Calculated properties

crystal  system  method  remark  Zr 3d5/2 BE (vs. E_vac of the adsorbate-free surface, one-point calibration to experiment) [eV]
ZrO2(-111) (monoclinic, hydroxylated, bridging OH at 4.5 nm⁻²)  surface Zr atom (bonded to 6 O, and to O of the adsorbate; 1.6 Å below the adsorbate-free surface's top heavy atom) beside intact adsorbed MeCHO, 0.75 nm⁻² coverage  HSE06 ΔSCF on r2SCAN+rVV10 geometries  its lab check passed, but had no case like this; its calibration, in a metal, may not carry over; a bond of the surface opens; less sure for a transition metal in a compound  186.08